Simulation summary

Q: What does DD-r2SCAN give for the H-S pair (H_i–S_O) in monoclinic HfO2 (space group #14) (O site surrounded by 3 Hf atoms averaging 2.08 Å away, m_tot(q = 0) = 1 μB, m_tot(q = -1) = 0 μB) (remark: one charge is never the lowest (negative U); such values missed their lab check)?
A: The vertical emission energy if radiative (electron capture at charge 0) is 1.37 eV and the vertical photoionization energy (electron release from charge -1) is 4.90 eV.

Task: estimate the DD-r2SCAN result for the H-Si pair (H_i–Si_C) in 4H-SiC (C(h) site, total magnetization 1 μ_B (q = 0) and 0 μ_B (q = -1), metastable structure at q = -1) (remark: one charge is never the lowest (negative U); such values missed their lab check).
Answer: vertical emission energy if radiative (electron capture at charge 0) 0.72 eV, vertical photoionization energy (electron release from charge -1) 2.42 eV, vertical emission energy if radiative (hole capture at charge -1) 1.08 eV and vertical photoionization energy (hole release from charge 0) 2.79 eV